First-principles data

We ran DFT-PBEsol on CuSn (space group R$\bar{3}$m) and found that its D(E) averaged from about 0.2 eV below to about 0.2 eV above E$_{F}$ is 0.356 states/eV per atom, its mean Fermi velocity ⟨v$_{F}$⟩ is 12.54 10⁵ m/s, its isotropically averaged Drude plasma energy is 9.343 eV, its free-carrier plasma energy in the ab plane is 10.10 eV, its c-axis Drude plasma frequency is 7.608 eV and its orientation-averaged ρλ product is 7.554 10⁻¹⁶ Ω m².